Calculated properties

Compound  Symmetry  Method  Computed band gap [eV]
Mo4TcSi3  I4/mcm, tetragonal  r²SCAN  0.00
TaReNiB2  Imm2, orthorhombic  PBEsol  0.00
CuCo2Te4  Fd-3m, cubic  r²SCAN  0.00
Lu2O2(O2)  C2/m  r²SCAN  4.30
NiPtP4  P21/c, monoclinic  HSE06  0.26
KNa4Ca4V4O16F  I-4  HSE06  5.44
Li6LaAs3  R-3m, rhombohedral  HSE06  0.90
MgSnAsP  Cc, monoclinic  HSE06  1.64